hybrid DFT (HSE06) run on HfO2 in Pca21, Lu on Hf's site, charge 0, spin 1/2, about C1 symmetry, nucleus: O with 2 Hf at 2.03 to 2.14 Å and 1 Lu at 2.43 Å, 2.34 Å from the atom with the most spin (remark: a lower, rearranged state exists; the defect's images may have set the spin's place; the electron may be partly the host's own) finished: isotropic hyperfine parameter a for ¹⁷O = -43.6 MHz, anisotropic ¹⁷O hyperfine coupling constant b (A∥ = a + 2b) = -67.6 MHz, oxygen-17 quadrupole coupling constant (QCC) = -7.18 MHz, EFG asymmetry (Vxx − Vyy)/Vzz = 0.41, local spin population from Voronoi analysis = 0.422 electrons, integrated s spin density inside the atomic PAW sphere = 0.008 electrons
PBEsol on HSE06 geometries run on theta-alumina, N_{O}-V_{Al} complex, charge +3, spin 1/2, on the Al site with 4 O at a mean 1.77 Å and the O site with 3 Al at a mean 1.83 Å, about Cs symmetry, nucleus: O with 3 Al at 1.76 to 1.86 Å, 2.99 Å from the atom with the most spin, mean of 2 alike finished: isotropic hyperfine parameter a for ¹⁷O = -4.81 MHz, anisotropic ¹⁷O hyperfine coupling constant b (A∥ = a + 2b) = -2.08 MHz, oxygen-17 quadrupole coupling constant (QCC) = 3.34 MHz, local spin population from Voronoi analysis = 0.011 electrons